AM05 run on rhombohedral Mg2Zn3S3Te2 (R3m) finished: hole effective mass (harmonic mean over directions) = 0.309 m0
DFT (LDA) run on monoclinic BaBiSe3 (C2/m) finished: hole effective mass (harmonic mean over directions) = 0.349 m0